Calculated properties

LDA predicts that beta-germanium(IV) nitride(0001) surface (space group P63/m, no. 176) (6.1 Å film) has an ionization energy of 6.49 eV. vdW-DF predicts that a 2D sheet of BiSrS2F (space group P4/nmm, no. 129) (2 layers) has an ionization energy of 5.26 eV. LDA gives a slab cut parallel to the (110) plane of Si2N2O (disilicon dinitride oxide) (about 14 Å thick, with As for the outermost N) an ionization energy of 5.68 eV. PBEsol predicts that ordered Hg0.25Cd0.5Zn0.25O(11-20) surface (space group P3m1, no. 156) (8.7 Å film) has an ionization energy of 5.72 eV. r2SCAN predicts that the (110) surface of Mg2Pb (space group Fm-3m) (19.6 Å film) has an ionization energy of 3.73 eV. PBEsol gives CuPt-ordered Ga0.5Al0.5As(11-20) surface (12.0 Å film) an ionization energy of 5.16 eV. revPBE gives a neutral W vacancy (next to 5 S and 1 Se) in a sheet of MoW2S5Se (27-atom cell) (remark: doubtful) an ionization energy of 5.38 eV. LDA gives a 2D sheet of ordered Bi2Se2.5Te0.5 (space group C2/m, no. 12) (1 layer) an ionization energy of 6.09 eV. r2SCAN+D3(BJ) predicts that a 2D sheet of ordered InSe0.5S0.5 (space group R3m, no. 160) (4 layers) (remark: doubtful) has an ionization energy of 6.09 eV. r2SCAN gives the (11-20) surface of LiBaBi (space group P-6m2) (12.1 Å film) an ionization energy of 2.99 eV. r2SCAN predicts that a 2D sheet of WSeTe (remark: doubtful) has an ionization energy of 5.50 eV. PBEsol gives the (11-20) surface of Ga2NP (space group P3m1) (7.1 Å film) an ionization energy of 5.38 eV. HSE06@PBE gives a 2D sheet of ordered BiBr0.5ICl1.5 (remark: doubtful) an ionization energy of 7.65 eV. HSE06@PBE predicts that ordered GeS0.25Se0.25Te0.5(0 1 0) surface (space group Cm, no. 8) (8.0 Å film) has an ionization energy of 4.89 eV. revPBE predicts that ordered InP0.5As0.5(11-20) surface (space group P3m1, no. 156) (8.4 Å film) has an ionization energy of 5.07 eV. HSE06 predicts that the (10-11) surface of GeS2 (germanium(IV) sulfide) (space group P3221, no. 154) (8.0 Å film) has an ionization energy of 6.88 eV. LDA predicts that a 2D sheet of SbGaSe2Te (space group R3m, no. 160) (1 layer) (remark: doubtful) has an ionization energy of 4.67 eV. PBE predicts that ordered YSc0.5In0.5N2(11-20) surface (space group R-3m, no. 166) (5.0 Å film) has an ionization energy of 3.28 eV. rev-vdW-DF2 gives a 2D sheet of GaSBr (space group Pmmn, no. 59) (1 layer) an ionization energy of 6.53 eV. HSE06@PBE gives 2H-gallium(III) arsenide(11-20) surface (6.0 Å film) an ionization energy of 5.68 eV. In the lab, GaAs (F-43m) shows an ionisation energy of 5.4 eV (clean surface prepared in UHV, approximate). PBE0@PBE gives GaLiNa2As2(1 1 0) surface (space group Cmce, no. 64) (13.9 Å film) an ionization energy of 4.85 eV. PBE+D3(BJ) gives a sheet of SnGeSe4 (space group C2/m) (1 layer) an ionization energy of 5.72 eV. revPBE predicts that a 2D sheet of ordered WS0.5Se1.5 (space group P2/m, no. 10) (2 layers) has an ionization energy of 4.57 eV. PBEsol gives wurtzite boron phosphide(10-10) surface (space group P63mc, no. 186) (8.3 Å film) an ionization energy of 5.12 eV. TPSS gives the (110) surface of zinc-blende InSb (space group F-43m) (7.0 Å film) an ionization energy of 4.60 eV. Measurements on it find an ionisation energy of 4.77 eV (single crystal, (110) face, photoelectric threshold). PBE+D3(BJ) gives a 2D sheet of ordered Hf0.25Zr0.75S2 (space group P-3m1, no. 164) (1 layer) an ionization energy of 6.39 eV. PBE+D3(BJ) gives a 2D sheet of ordered WSe0.5Te1.5 (space group Pm, no. 6) (1 layer) (remark: doubtful) an ionization energy of 4.42 eV. LDA gives a slab cut parallel to the (110) plane of AgGaS2 (silver thiogallate) (about 8 Å thick (on the ordered crystal's own axes), with Te for the outermost S) an ionization energy of 5.76 eV. r2SCAN predicts that 3C-silicon carbide(1 1 0) surface (7.7 Å film, hydrogen-capped) has an ionization energy of 5.30 eV. PBE+D3(BJ) predicts that a slab cut parallel to the (10-10) plane of MgTe (magnesium telluride) (about 7 Å thick, with S for the outermost Te) has an ionization energy of 5.65 eV. LDA gives the (110) surface of MgO (space group Fm-3m) (18.0 Å film) an ionization energy of 4.60 eV. As measured, MgO (Fm-3m) has an ionisation energy of 9.1 eV (UPS). PW91 predicts that chalcopyrite zinc tin arsenide(1 1 0) surface (4.1 Å film) has an ionization energy of 5.03 eV.